Calculated properties

BaPd4Si2 in P42/mnm; r²SCAN; unscreened plasma energy of free electrons 3.92 eV; least unscreened plasma energy over polarisations 3.39 eV; lowest plasmon 15.29 eV; plasmonic quality −ε1/ε2 at 633 nm 0.38; sunlight absorbed by an opaque piece 41 %; daylight through a 10 nm film 33 %
intermetallic Ti3MoGa in C2/m, no. 12; r²SCAN; nearest neighbours (Ti–Mo) 2.62 Å; nearest neighbours (Ti–Ga) 2.73 Å
intermetallic CuAl3 in Pnma, no. 62; r²SCAN; bulk modulus 103 GPa
AgBi2TeO8 in C2/m, no. 12; r²SCAN; width of hyperbolic range 0.00 eV; mean interband ε2 from 800 to 2500 nm 9.8
intermetallic La5Ir2 in C2/c, no. 15; r²SCAN; states at the Fermi level per eV per atom of its element (La 5d) 1.00; states at the Fermi level per eV per atom of its element (La 4f) 0.10; states at the Fermi level per eV per atom of its element (Ir 5d) 0.26
intermetallic Sr2Pd2Al3 in C2/m, no. 12; r²SCAN; mean Bader basin volume (Sr) 20.8 Å³; mean Bader basin volume (Pd) 32.6 Å³; mean Bader basin volume (Al) 17.1 Å³
AuRu(SO4)2 in P-1, no. 2; r²SCAN; elastic constant (C45) -15.9 GPa; elastic constant (C46) 13.1 GPa; elastic constant (C56) -26.7 GPa
iron gallium chloride FeGaCl6 in Cm, no. 8; r2SCAN+U+rVV10; electron effective mass 48.00 m_e
intermetallic CaGa2Al in Cmcm, no. 63; r²SCAN; states at the Fermi level 0.34 per eV per atom
intermetallic SrMg2Sn2 in P2_1/m, no. 11; r²SCAN; mean interband ε2 from 800 to 2500 nm 18
cesium yttrium iron chloride CsYFeCl6 in C2, no. 5; HSE; computed band gap 3.86 eV
EuAsO2Cl in P2_1/m, no. 11; r²SCAN; electrons per atom (filled shells, Eu 5d) 0.8; band centre from the valence band top (filled shells, Eu 5d) -6.00 eV; electrons per atom (filled shells, Eu 4f) 6.9; band centre from the valence band top (filled shells, Eu 4f) -0.14 eV; electrons per atom (filled shells, As 4s) 1.4; band centre from the valence band top (filled shells, As 4s) -10.53 eV
ScMgZn3 in Cmcm; r²SCAN; shear modulus 44.5 GPa; Young's modulus 111 GPa; Poisson ratio 0.25; density 5.08 g/cm³; hydrostatic bulk modulus 70.8 GPa; universal anisotropy index 0.53
cadmium thorium fluoride CdThF6 in Fm-3m, no. 225; r²SCAN; electron density of states mass 0.74 m_e; effective density of conduction states at 300 K 1.6e+19 per cm³; distance to the next conduction band 0.73 eV; hole mass 1.2 m_e; hole density of states mass 11 m_e; effective density of valence states at 300 K 8.9e+20 per cm³
Sc3Ru2PdGa3 in P-62m; r²SCAN; interband ε2 (0.5 eV) 80; interband ε2 (0.75 eV) 75; interband ε2 (1 eV) 44; interband ε2 (1.25 eV) 28; interband ε2 (1.5 eV) 16; interband ε2 (2 eV) 16
sodium bismuth neptunium selenide Na3Bi2NpSe6 in C2/m, no. 12; r2SCAN+rVV10; electron mass (along b) 0.45 m_e; electron mass (along a) 0.46 m_e; electron mass (normal to the ab plane) 16 m_e